Simulation summary

[GW (G0W0@PBE)] ScIn2GaO6 [R3]: calculated direct band gap = 4.229 eV
[LDA] Co3Li2NbO8 [#166], -3% uniaxial deformation along [1-100]: calculated direct band gap = 0.597 eV